Simulation summary

Formula & Symmetry & System & Theory & Remark & Result & experiment \\
\hline
FeSeO4 & Pmn21 & - & HSE12 & not the ground state & largest on-site spin moment 3.630 μB & - \\
Mo$_2$Nb$_2$O$_{11}$ & R-3m & atomically thin sheet, 2 ML & HSE06+D3 & - & ionisation energy 9.8 eV & - \\
NbAs2 & C2/m & V substituting for Nb, 1 in 16 & DFT-PBEsol & - & substitution energy 0.6 eV & - \\
ordered AlSb$_{0.75}$P$_{0.25}$ & Imma & - & DFT-PBEsol & - & enthalpy of mixing ΔH$_{mix}$ from the P42/mnm end members AlP and AlSb 38.28 meV/atom & - \\
AlGe$_2$InSr(11-20) surface & P3m1 & 6.5 Å thick & DFT-r2SCAN & - & electron affinity 3.9 eV & - \\
BaCuSi(001) surface & P2$_1$3 & 13.1 Å thick & OFR2 & doubtful: it includes the strain energy of another functional's geometry & γ$_{surf}$ 0.8 J/m2 & - \\
HfCo4Al3 & P4/mmm & - & PBEsol+DMFT & - & max. long-lived d moment (PM state) 0.238 μB; largest instantaneous d-shell magnetic moment 1.369 μB & - \\
Au$_4$Sc$_5$Zr & P4/mmm & - & SevenNet-l3i5 (machine-learned potential) & - & C$_{44}$ 28.38 GPa; Poisson's ratio (Voigt–Reuss–Hill average) 0.388; longitudinal sound velocity v$_l$ (polycrystalline) 3.758 km/s; transverse elastic wave velocity in the polycrystal 1.609 km/s; θ$_D$^el 196.9 K & - \\
ordered In$_2$Se$_{0.25}$S$_{0.75}$ & Cm & - & HSEsol & - & density of states N(E) averaged over approximately E$_F$ ± 0.4 eV 0.194 states/eV per atom; enthalpy of mixing ΔH$_{mix}$ from the Cmcm end members In$_2$Se and In$_2$S 2.967 meV/atom & - \\
Hg$_2$Rh & P4/mmm & neutral Hg vacancy, Rh-rich environment, 24 atoms per supercell & DFT-HSE06 & doubtful: it includes the strain energy of another functional's geometry & ΔE$_f$ 1.9 eV & - \\
Pb$_8$Ru & P-62m & - & r²SCAN+SOC & - & density of states N(E) averaged over approximately E$_F$ ± 0.4 eV 0.535 states/eV per atom & - \\
Co$_4$Fe$_5$Pd(110) surface & P4/m & 9.0 Å thick & DFT-HSE06 & - & computed band gap 0.0 eV & - \\
La4Te2SeS & P2/m & neutral O interstitial, 32-atom cell & DFT-r2SCAN & - & largest displacement of a host atom 0.253 Å & - \\
YBiSe & P4/nmm & - & MACE-MPA-0 (machine-learned potential) & - & Voigt–Reuss–Hill shear modulus 28.04 GPa; Young's modulus (Voigt–Reuss–Hill average) 73.43 GPa; C$_{11}$ 116.2 GPa; C$_{12}$ 68.64 GPa; C$_{13}$ 27.29 GPa; C$_{33}$ 108.2 GPa & - \\
Gd4RhIn & F-43m & Ga substituting for In, 1 in 4 & MACE-MPA-0 (machine-learned potential) & - & substitution energy 0.0 eV & - \\
Ge$_3$Sb$_2$Se$_2$Te$_4$ & Cm & neutral Te-on-Ge antisite (site 2 of 3), 33-atom supercell & r²SCAN+rVV10 & - & computed energy of the lowest unoccupied state relative to the highest occupied state 0.000 eV & - \\
AuCaGaIn & Cmc2$_1$ & - & DFT (LDA) & doubtful: it includes the strain energy of another functional's geometry & E$_f$ -0.6 eV per atom & - \\
Co$_8$Mn$_4$PbSb$_3$ & Pm-3m & - & DFT-PBEsol & - & E$_f$ 0.0 eV per atom & - \\
fcc nickel(311) surface & - & 11.5 Å thick & DFT (LDA) & - & WF 5.1 eV & Ni (fcc, Fm-3m): work function 5.15 eV \\
AuCoLa$_6$Rh$_2$ & R3 & neutral Rh vacancy (next to 1 Au and 6 La), 30-atom supercell & DFT-PBEsol & - & density of states N(E) averaged over approximately E$_F$ ± 0.4 eV 0.931 states/eV per atom & - \\
Al$_5$SnSr$_5$ & P-6m2 & Hg at the Al position (3-fold site), 1 in every 20 substituted & optB88-vdW & - & density of states N(E) averaged over approximately E$_F$ ± 0.4 eV 0.419 states/eV per atom & - \\
WC-type molybdenum monocarbide & - & Zr at the Mo position, 1 in every 18 substituted & DFT-PBEsol & - & density of states N(E) averaged over approximately E$_F$ ± 0.4 eV 0.302 states/eV per atom & - \\
ClCr$_2$ISe$_2$ & Pmm2 & - & HSEsol & - & computed band gap 0.9 eV & - \\
BaLaNiO$_6$Ru & I-4 & Ga at the Ru position, 1 in every 4 substituted & r²SCAN+rVV10 & - & total magnetic moment per cell 15 μB; largest on-site spin moment 1.761 μB & - \\